Relaxed structures from a DFT study of Hf on Al's site next to Hf on Al's site in Al2O3 (R-3c)

They can include metastable forms, forms that only their symmetry keeps from distorting, and reference structures, such as a clean host or a free molecule. Many lattices were held, and may come from another functional. Learned potentials proposed many of the starting structures, and made any amorphous part.

A supercell with the defect (74 Al, 2 Hf and 114 O atoms, charge +1, net moment 1 μB), relaxed in HSE06:
190
Lattice="4.7596 10.9917 -4.3321 7.1393 -9.6178 -4.3321 -11.8989 -1.374 -4.3321" pbc="T T T"
Al 0.036 0.005 -11.099
Al 0.047 -2.79 -10.627
Al -2.366 1.435 -10.627
Al 2.404 1.381 -10.589
O -0.924 -4.142 -9.764
O -3.19 -3.012 -9.782
O 1.671 -2.872 -9.757
O -0.556 -1.257 -9.782
O -3.392 0.147 -9.782
O -0.71 1.271 -9.764
O -3.107 2.883 -9.757
O -0.925 4.127 -9.757
O -3.116 5.389 -9.754
O -3.114 -5.439 -9.74
O 4.041 -1.261 -9.749
O 1.509 0.023 -9.74
O 6.227 -0.001 -9.747
O 4.045 1.263 -9.746
O 1.655 2.854 -9.744
Al -4.781 -5.507 -8.912
Al 0.019 -5.509 -8.91
Hf -2.379 -1.374 -8.949
Al 2.401 -1.387 -8.912
Al 7.14 -1.383 -8.92
Al 4.766 2.746 -8.9
Al -4.758 2.772 -8.912
Al 0.002 2.771 -8.91
Al -2.403 6.868 -8.905
Al -4.757 -8.245 -8.427
Al -2.38 -4.251 -8.432
Al 2.4 -4.134 -8.439
Al 4.76 0.003 -8.427
Al 9.52 0 -8.423
Al -4.871 0.065 -8.432
Al 0.113 0.064 -8.432
Al -2.379 4.146 -8.439
Al 2.384 4.104 -8.415
Al -4.753 8.247 -8.43
O -3.83 -9.615 -7.587
O -1.654 -8.361 -7.573
O -6.411 -8.346 -7.591
O -4.035 -6.765 -7.576
O 0.732 -6.769 -7.579
O -6.222 -5.496 -7.595
O -1.444 -5.546 -7.573
O 3.309 -5.497 -7.584
O 0.763 -4.274 -7.59
O -4.04 -4.246 -7.582
O 5.489 -4.235 -7.587
O -1.551 -2.812 -7.582
O -6.462 -2.645 -7.59
O 3.112 -2.641 -7.595
O 7.857 -2.646 -7.607
O -4.038 -1.372 -7.582
O 0.938 -1.376 -7.582
O 5.674 -1.379 -7.591
O 10.438 -1.372 -7.563
O -6.46 -0.098 -7.573
O 3.118 -0.112 -7.576
O 7.872 -0.11 -7.563
O -1.549 0.062 -7.582
O -4.036 1.501 -7.582
O 0.766 1.522 -7.573
O 5.483 1.491 -7.587
O 10.248 1.481 -7.563
O 3.309 2.748 -7.573
O -6.221 2.755 -7.576
O -1.439 2.797 -7.59
O 8.059 2.762 -7.607
O -4.028 4.015 -7.595
O 0.737 4.019 -7.579
O 5.486 4.014 -7.58
O -6.401 5.604 -7.591
O -1.653 5.614 -7.585
O 3.109 5.6 -7.573
O -3.836 6.871 -7.587
O 0.92 6.857 -7.556
O -6.397 8.127 -7.607
O -1.658 8.131 -7.576
O -4.026 9.729 -7.58
Al 9.506 -2.781 -6.766
Al 7.118 1.402 -6.766
Al -7.145 -6.851 -6.749
Al -2.388 -6.891 -6.724
Al 2.379 -6.863 -6.735
Al -4.873 -2.807 -6.732
Al 0.109 -2.817 -6.732
Al 4.747 -2.762 -6.749
Al -7.153 1.392 -6.724
Al 2.403 1.377 -6.724
Al -2.374 1.503 -6.732
Al -4.74 5.492 -6.749
Al -0.005 5.492 -6.735
Al 4.761 5.496 -6.735
Al -2.381 9.616 -6.735
Al -4.758 -5.51 -6.259
Al -0.001 -5.525 -6.251
Al 4.759 -5.5 -6.262
Al -7.164 -1.358 -6.251
Al 2.392 -1.366 -6.259
Al 7.08 -1.393 -6.295
Al -9.525 2.724 -6.257
Al -4.772 2.754 -6.259
Al 0.027 2.761 -6.25
Al 4.742 2.765 -6.257
Al -2.375 6.872 -6.262
Al 7.136 6.872 -6.262
Al 2.38 -9.609 -6.243
Hf -2.379 -1.374 -6.216
Al 2.373 6.866 -6.243
O 4.033 -9.733 -5.415
O 1.649 -8.131 -5.409
O 6.405 -8.14 -5.415
O -0.923 -6.882 -5.404
O 3.837 -6.865 -5.421
O -3.107 -5.629 -5.411
O 1.65 -5.616 -5.414
O 6.407 -5.617 -5.417
O -5.537 -4.036 -5.425
O -0.712 -4.022 -5.4
O 4.031 -4.019 -5.422
O -3.393 -2.893 -5.382
O 1.504 -2.778 -5.425
O 6.196 -2.759 -5.425
O -8.068 -2.742 -5.414
O -10.246 -1.484 -5.409
O -5.506 -1.495 -5.4
O -0.557 -1.493 -5.382
O 4.028 -1.491 -5.424
O -7.878 0.118 -5.404
O 1.67 0.123 -5.411
O 6.394 0.124 -5.432
O -3.188 0.264 -5.382
O -10.447 1.362 -5.413
O -5.701 1.384 -5.41
O -0.921 1.394 -5.4
O 3.84 1.38 -5.412
O -7.874 2.636 -5.412
O 1.662 2.641 -5.404
O -3.106 2.691 -5.425
O 6.365 2.669 -5.408
O -5.482 4.233 -5.424
O -0.72 4.237 -5.414
O 4.023 4.245 -5.413
O -3.294 5.5 -5.422
O 1.458 5.493 -5.409
O 6.211 5.503 -5.417
O -0.732 6.756 -5.421
O 4.027 6.767 -5.415
O 1.654 8.36 -5.415
O 6.415 8.353 -5.421
O 3.833 9.618 -5.416
Al 4.752 -8.239 -4.588
Al 2.394 -4.141 -4.573
Al -9.523 -0.004 -4.568
Al 4.739 -0.01 -4.578
Al -2.37 4.143 -4.573
Al 2.378 4.128 -4.568
Al 4.768 8.249 -4.588
Al -2.368 -4.182 -4.537
Al -4.817 0.021 -4.537
Al 0.047 0.04 -4.537
Al 2.373 -6.866 -4.098
Al -4.782 -2.774 -4.065
Al 0.035 -2.755 -4.065
Al 4.739 -2.759 -4.107
Al -7.156 1.379 -4.083
Al -2.391 1.407 -4.065
Al 2.393 1.386 -4.083
Al 0 5.488 -4.098
Al 4.758 5.494 -4.095
O 3.107 -5.384 -3.255
O -1.651 -2.855 -3.268
O 3.104 -2.865 -3.252
O -4.027 -1.264 -3.268
O -1.461 -0.003 -3.268
O 3.107 5.376 -3.255
O 0.927 -4.128 -3.244
O 0.741 -1.259 -3.224
O -6.224 0.004 -3.242
O 3.291 0.003 -3.247
O -4.04 1.271 -3.224
O 0.736 1.267 -3.241
O -1.648 2.867 -3.244
O 3.106 2.865 -3.241
O 0.92 4.118 -3.248
Al -2.379 -1.374 -2.408
Al 2.386 -1.377 -2.402
Al 0 2.75 -2.403
Al 0.007 -0.004 -1.911
